DFT results

formula	case	theory	remark	surface energy (mean of both faces, relative to the crystal and free HCl at 0 K) [J/m^2]	energy with respect to the bulk monoclinic (P21/c) phase and isolated HCl at 0 K [meV per cation]	bulk energy of the parent phase with respect to monoclinic P21/c bulk [meV per cation]
a free-standing (011) film of 8 cation layers cut from polar orthorhombic (Pca21) ZrO2	polar axis c, with 1 × (Cl⁻ added on the positive face and H⁺ added on the negative face) per 38 Å² cell	one-shot HSE06 on r2SCAN+rVV10 orbitals and geometries	not checked against measurements	0.96	346.6	62.4